Computed values

Q: What does r2SCAN give for a (102)-oriented surface of BeZnSi$_2$P$_4$ (I-42m)?
A: The specific surface energy is 1.0 J/m2.

Task: estimate the r2SCAN result for the (11-20) surface of Hf5Sn3 (P63/mcm).
Answer: specific surface energy 1.6 J/m2

Task: estimate the r2SCAN result for the (10-1) surface of Th2Cu7Ga3 (P2/m).
Answer: specific surface energy 1.5 J/m2

Task: estimate the r2SCAN+rVV10 result for a (321)-oriented surface of Li$_4$CdIn$_3$ intermetallic (Im-3m).
Answer: specific surface energy 0.8 J/m2

Task: estimate the r2SCAN result for a (131)-oriented surface of FeZrSbO$_6$ (P2$_1$/c).
Answer: specific surface energy 1.3 J/m2

Q: What does r2SCAN give for a (11-22)-oriented surface of strontium zinc germanide (SrZnGe) (P-6m2)?
A: The specific surface energy is 0.8 J/m2.

Q: What does r2SCAN+rVV10 give for a (111)-oriented surface of tungsten silicide (W$_2$Si) (I4/mcm)?
A: The specific surface energy is 3.1 J/m2.

Task: estimate the r2SCAN result for the (10-10) surface of Hf5NiSb3 (P63/mcm) (no spin).
Answer: specific surface energy 1.1 J/m2

Task: estimate the r2SCAN+rVV10 result for a (110)-oriented surface of lithium cadmium indium telluride (LiCd$_2$InTe$_4$) (I-42m).
Answer: specific surface energy 0.4 J/m2

Q: What does r2SCAN give for the (110) surface of Cu2Ag3 (P4/nmm)?
A: The specific surface energy is 1.2 J/m2.

Q: What does r2SCAN+rVV10 give for the (130) surface of TbNiIn2 (Cmcm) (no spin)?
A: The specific surface energy is 1.3 J/m2.

Q: What does r2SCAN give for a (0001)-oriented surface of titanium carbide (Ti$_3$C$_2$) (P-3m1)?
A: The specific surface energy is 1.9 J/m2.

Task: estimate the r2SCAN result for the (221) surface of L12 TiCo3 (Pm-3m).
Answer: specific surface energy 2.6 J/m2

Q: What does r2SCAN give for a (11-24)-oriented surface of ordered Hf$_{0.5}$Zr$_{0.5}$ (P-6m2)?
A: The specific surface energy is 1.9 J/m2.

Task: estimate the r2SCAN result for the (11-22) surface of Ta2Fe3Ga (P63/mmc).
Answer: specific surface energy 2.6 J/m2

Q: What does r2SCAN give for the (112) surface of Li2MgIn8 (P4/mmm)?
A: The specific surface energy is 0.4 J/m2.

Q: What does r2SCAN give for a (10-11)-oriented surface of TbScAgGa$_3$ intermetallic (P3m1)?
A: The specific surface energy is 1.4 J/m2.

Task: estimate the r2SCAN result for the (130) surface of Ca2BiF (Cmcm).
Answer: specific surface energy 0.4 J/m2

Q: What does r2SCAN give for a (212)-oriented surface of V$_{13}$Re$_2$ intermetallic (P-1)?
A: The specific surface energy is 2.8 J/m2.

Task: estimate the r2SCAN result for a (0001)-oriented surface of Ba$_3$(BO$_3$)As (P6$_3$/mmc) (remark: may be polar).
Answer: specific surface energy 0.7 J/m2

Task: estimate the r2SCAN result for a (111)-oriented surface of silver oxide (Ag$_2$O$_3$) (Fdd2).
Answer: specific surface energy 0.8 J/m2

Task: estimate the r2SCAN result for a (001)-oriented surface of sodium oxide (NaO$_3$) (Imm2) (remark: may be polar).
Answer: specific surface energy 0.4 J/m2

Task: estimate the r2SCAN result for the antiperovskite Ti₃TlN (100) surface.
Answer: specific surface energy 1.7 J/m2

Q: What does r2SCAN give for a (101)-oriented surface of niobium cobalt silicide (Nb$_4$CoSi) (P4/mcc) (no spin)?
A: The specific surface energy is 2.6 J/m2.

Task: estimate the r2SCAN result for a (11-20)-oriented surface of lithium palladium platinum boride (LiPd$_2$PtB) (P-62m).
Answer: specific surface energy 1.5 J/m2

Task: estimate the PBEsol result for a (101)-oriented surface of marcasite-type NiSe$_2$ (Pnnm) (no spin).
Answer: specific surface energy 0.5 J/m2

Task: estimate the r2SCAN result for a (111)-oriented surface of praseodymium nickel germanide (Pr$_{12}$Ni$_6$Ge) (Im-3) (no spin).
Answer: specific surface energy 0.9 J/m2

Q: What does r2SCAN give for a (010)-oriented surface of rubidium sodium niobium oxide (RbNa$_2$NbO$_4$) (P2$_1$/m) (remark: perhaps lowered by a distortion)?
A: The specific surface energy is 0.4 J/m2.

Q: What does r2SCAN give for a (101)-oriented surface of bismuth tantalum oxide (BiTaO$_4$) (Pnna)?
A: The specific surface energy is 0.8 J/m2.

Q: What does r2SCAN+rVV10 give for a (103)-oriented surface of bismuth zirconium oxide (BiZr$_2$O$_2$) (I4/mmm)?
A: The specific surface energy is 1.2 J/m2.

Q: What does r2SCAN give for a (21-31)-oriented surface of manganese germanide (Mn$_{12}$Ge$_5$) (R32)?
A: The specific surface energy is 1.3 J/m2.

Task: estimate the r2SCAN result for a (001)-oriented surface of Nb$_5$Ga$_3$ intermetallic (I4/mcm).
Answer: specific surface energy 2.2 J/m2